At the r²SCAN+rVV10 level, the clean SrO-terminated tetragonal SrTiO3(001) surface after substitution of 2.5 O nm⁻² by 2 F each (1.21 nm² cell) shows a valence-band maximum (VBM) of the upper half-slab on the absolute vacuum scale of -5.89 eV and a LUMO energy of the top half of the slab with respect to the vacuum level of -3.32 eV. At the HSE06//r²SCAN+rVV10 level, initially bare α-quartz SiO2(0001), closed by siloxane bridges, after replacing 7.0 O per nm² by S (1.44 nm² cell) shows a valence-band maximum (VBM) of the upper half-slab on the absolute vacuum scale of -7.08 eV and a LUMO energy of the top half of the slab with respect to the vacuum level of -2.28 eV. At the r²SCAN+rVV10 level, initially clean GaN(10-10) after adsorption of 6.1 F atoms per nm² (0.99 nm² cell) (remark: a rebuilt layer, which a real surface needn't reach) shows a valence-band maximum (VBM) of the upper half-slab on the absolute vacuum scale of -6.42 eV and a LUMO energy of the top half of the slab with respect to the vacuum level of -4.11 eV. At the r²SCAN+rVV10 level, Si(111), with one OH on each top Si atom, after replacing 2.6 OH per nm² by F (1.15 nm² cell) (remark: this method missed its lab check on level shifts) shows a valence-band maximum (VBM) of the upper half-slab on the absolute vacuum scale of -4.98 eV and a LUMO energy of the top half of the slab with respect to the vacuum level of -3.87 eV. According to r²SCAN+rVV10, Ge(110):H with one H on every top-layer Ge atom, plus 4.4 adsorbed H per nm² (1.36 nm² cell) (remark: a rebuilt layer, which a real surface needn't reach; this method missed its lab check on level shifts) has a valence-band maximum (VBM) of the upper half-slab on the absolute vacuum scale of -4.49 eV and a LUMO energy of the top half of the slab with respect to the vacuum level of -3.36 eV.